formula	system	functional	result
alpha-GaN	point defect Siᵢ, net charge +4 e	r²SCAN	d(Si–N) to the closest N atom 1.72 Å; k_stretch(Si–N) for the nearest N 17.9 eV/Å²; 2nd to 3rd shortest Si–N interatomic distance 1.78 Å; Si–N stretching force constant for the 2nd to 3rd nearest N atoms 11.4 eV/Å²; separation between silicon and its 4th closest neighboring nitrogen atom 1.80 Å; bond-stretching force constant k between Si and its 4th closest N atom 9.7 eV/Å²
c-BN	point defect Siᵢ, neutral charge state	r²SCAN	Si–N distance to the 2 nearest N neighbors 1.73 Å; longitudinal force constant ΦL(Si–N) for the 2 N atoms nearest to Si 19.0 eV/Å²; separation between silicon and its 3rd closest neighbouring nitrogen atom 1.78 Å; spring constant for stretching between silicon and the 3rd closest nitrogen atom 13.7 eV/Å²; separation between silicon and its 4th closest neighboring nitrogen atom 1.88 Å; bond-stretching force constant k between Si and its 4th closest N atom 4.6 eV/Å²